First-principles data

Task: estimate the WC result for RuRh$_{3}$ in P-6m2.
Answer: DOS near E$_{F}$ (about ±0.2 eV) 1.350 states/eV per atom and Fermi-surface average of v$_{F}$ 4.025 10⁵ m/s

Task: estimate the PBEsol result for Ir$_{2}$MnAl in P4/mmm.
Answer: DOS near E$_{F}$ (about ±0.2 eV) 0.643 states/eV per atom, Fermi-surface average of v$_{F}$ 2.636 10⁵ m/s, spin polarization near the Fermi level 89.17 % and maximum local spin moment 3.501 μB

Q: What does mBEEF give for Mo$_{2}$GaC in P-6m2?
A: The DOS near E$_{F}$ (about ±0.2 eV) is 0.546 states/eV per atom and the Fermi-surface average of v$_{F}$ is 3.949 10⁵ m/s.

Task: estimate the r2SCAN result for CaMgZn$_{2}$In in I-4m2.
Answer: DOS near E$_{F}$ (about ±0.2 eV) 0.454 states/eV per atom

Task: estimate the PBEsol result for HfCuPd$_{3}$Zn in R3m (on the lattice of HfMn3CuZn).
Answer: DOS near E$_{F}$ (about ±0.2 eV) 0.464 states/eV per atom

Task: estimate the HSEsol result for SrCa$_{2}$Ga$_{4}$ in Immm (+3.6% biaxial strain in the (001) plane).
Answer: DOS near E$_{F}$ (about ±0.2 eV) 0.400 states/eV per atom, strain energy 19.79 meV per atom and mean in-plane stress σ$_{∥}$ (positive = tensile) 3.134 GPa

Q: What does PBEsol give for Hf$_{2}$PdSi$_{2}$ in Immm (at 1.5 GPa)?
A: The DOS near E$_{F}$ (about ±0.2 eV) is 0.532 states/eV per atom.

Q: What does r2SCAN+SOC give for CdMgPt$_{2}$Al in I-4m2?
A: The DOS near E$_{F}$ (about ±0.2 eV) is 0.214 states/eV per atom.

Q: What does PBEsol give for GeSn in Pmma?
A: The DOS near E$_{F}$ (about ±0.2 eV) is 0.099 states/eV per atom, the isotropic shear modulus μ (Hill approximation) is 27.63 GPa, the VRH Young's modulus is 70.33 GPa, the Hill-averaged Poisson ratio is 0.273, the Vickers hardness (empirical model) is 4.173 GPa and the longitudinal wave velocity of the polycrystalline aggregate is 3.989 km s⁻¹.

Task: estimate the PBEsol result for TiVGe in P4/nmm (+1.2% shear strain between [001] and [110]).
Answer: DOS near E$_{F}$ (about ±0.2 eV) 0.540 states/eV per atom, directionally averaged bare plasma frequency 3.790 eV, bulk resistivity × MFP, directional mean 13.55 10⁻¹⁶ Ω m², strain energy 0.605 meV per atom and shear stress 1.098 GPa

Task: estimate the rMS-RPBEl result for 1T-HfTe$_{2}$ in P-3m1 (at 0.5 GPa).
Answer: DOS near E$_{F}$ (about ±0.2 eV) 0.259 states/eV per atom and Fermi-surface average of v$_{F}$ 4.308 10⁵ m/s

Q: What does LDA give for CaIrCoSi$_{2}$ in I-4m2?
A: The DOS near E$_{F}$ (about ±0.2 eV) is 0.341 states/eV per atom.

Task: estimate the r2SCAN+SOC result for WNb2Mo5 in I4/mmm.
Answer: DOS near E$_{F}$ (about ±0.2 eV) 0.452 states/eV per atom

Task: estimate the mBEEF result for MgZn5 in P-6m2.
Answer: DOS near E$_{F}$ (about ±0.2 eV) 0.249 states/eV per atom

Task: estimate the r2SCAN+SOC result for Ir$_{2}$PdAl$_{3}$ in P4/mmm (on the lattice of Ir2PdGa3).
Answer: DOS near E$_{F}$ (about ±0.2 eV) 0.178 states/eV per atom

Task: estimate the HISS result for Fe$_{2}$CoGe in P4/mmm (-1% biaxial strain in the (100) plane).
Answer: DOS near E$_{F}$ (about ±0.2 eV) 0.278 states/eV per atom, spin polarization near the Fermi level -20.19 %, maximum local spin moment 3.268 μB, strain energy 1.481 meV per atom and mean in-plane stress σ$_{∥}$ (positive = tensile) -2.110 GPa

Task: estimate the r2SCAN result for NiIr$_{7}$ in Fm-3m.
Answer: DOS near E$_{F}$ (about ±0.2 eV) 0.781 states/eV per atom, spin polarization near the Fermi level -13.24 % and maximum local spin moment 1.149 μB

Q: What does r2SCAN+SOC give for ZnZr2Sn in I4/mmm?
A: The DOS near E$_{F}$ (about ±0.2 eV) is 0.578 states/eV per atom and the Fermi-surface average of v$_{F}$ is 4.785 10⁵ m/s.

Task: estimate the LDA result for Mo$_{3}$Cr in Immm.
Answer: DOS near E$_{F}$ (about ±0.2 eV) 0.683 states/eV per atom and Fermi-surface average of v$_{F}$ 5.913 10⁵ m/s

Q: What does r2SCAN+rVV10 give for NbWSe$_{2}$Te$_{2}$ in P3m1?
A: The DOS near E$_{F}$ (about ±0.2 eV) is 0.525 states/eV per atom.

Q: What does PBEsol give for TaNb$_{2}$Mo in Immm?
A: The DOS near E$_{F}$ (about ±0.2 eV) is 0.926 states/eV per atom, the Fermi-surface average of v$_{F}$ is 4.913 10⁵ m/s, the isotropic shear modulus μ (Hill approximation) is 57.58 GPa, the VRH Young's modulus is 158.4 GPa, the directionally averaged bare plasma frequency is 7.001 eV and the bulk resistivity × MFP, directional mean is 6.399 10⁻¹⁶ Ω m².

Task: estimate the r2SCAN result for MgYAuGa in F-43m.
Answer: DOS near E$_{F}$ (about ±0.2 eV) 0.285 states/eV per atom, Fermi-surface average of v$_{F}$ 9.593 10⁵ m/s, directionally averaged bare plasma frequency 5.946 eV and bulk resistivity × MFP, directional mean 13.84 10⁻¹⁶ Ω m²

Task: estimate the r2SCAN+D3(BJ) result for 1T-TiTe$_{2}$ in P-3m1 (+0.5% uniaxial strain along [1-100]).
Answer: DOS near E$_{F}$ (about ±0.2 eV) 0.428 states/eV per atom, Fermi-surface average of v$_{F}$ 3.961 10⁵ m/s, strain energy 0.110 meV per atom and axial stress under uniaxial loading (tensile positive) 0.354 GPa

Q: What does r2SCAN+SOC give for Y$_{2}$Fe$_{2}$CSi$_{2}$ in C2/m (at 6 GPa)?
A: The DOS near E$_{F}$ (about ±0.2 eV) is 0.424 states/eV per atom.

Q: What does EV93 give for In3B2As4Sb in R3m (on the lattice of Ga3B2As4Sb)?
A: The DOS near E$_{F}$ (about ±0.2 eV) is 0.087 states/eV per atom.

Q: What does PBEsol give for MoRhCu$_{4}$ in F-43m?
A: The DOS near E$_{F}$ (about ±0.2 eV) is 0.800 states/eV per atom, the isotropic shear modulus μ (Hill approximation) is 91.33 GPa, the VRH Young's modulus is 240.8 GPa, the elastic tensor component C$_{11}$ is 354.2 GPa, the elastic tensor component C$_{12}$ is 154.0 GPa and the elastic tensor component C$_{44}$ is 85.89 GPa.

Task: estimate the rev-vdW-DF2 result for TaFe4Pd in F-43m.
Answer: DOS near E$_{F}$ (about ±0.2 eV) 1.054 states/eV per atom, spin polarization near the Fermi level -25.63 % and maximum local spin moment 1.654 μB

Q: What does HSE06 give for ordered BaMg$_{0.5}$Cd$_{1.5}$Ge$_{2}$ in C222 (remark: doubtful)?
A: The DOS near E$_{F}$ (about ±0.2 eV) is 0.231 states/eV per atom.

Task: estimate the PBEsol result for SnGe$_{4}$C in I-4m2 (+0.75% biaxial strain in the (001) plane) (remark: doubtful: the average over energy may be far from the value at the Fermi level itself, and can even change the other way).
Answer: DOS near E$_{F}$ (about ±0.2 eV) 0.245 states/eV per atom

Q: What does LAK give for MgHfPd$_{2}$ in Fm-3m (+3% biaxial strain in the (111) plane, other dimensions held)?
A: The DOS near E$_{F}$ (about ±0.2 eV) is 0.572 states/eV per atom, the Fermi-surface average of v$_{F}$ is 6.237 10⁵ m/s, the strain energy is 26.02 meV per atom and the mean in-plane stress σ$_{∥}$ (positive = tensile) is 7.236 GPa.

Q: What does PBEsol+SOC give for MgZrNi2 in Fm-3m?
A: The DOS near E$_{F}$ (about ±0.2 eV) is 0.715 states/eV per atom and the Fermi-surface average of v$_{F}$ is 4.493 10⁵ m/s.

Task: estimate the PBEsol result for Pt$_{2}$Cu$_{3}$ in R-3m (+2.4% biaxial strain in the (0001) plane, other dimensions held).
Answer: DOS near E$_{F}$ (about ±0.2 eV) 0.404 states/eV per atom, strain energy 22.31 meV per atom and mean in-plane stress σ$_{∥}$ (positive = tensile) 10.56 GPa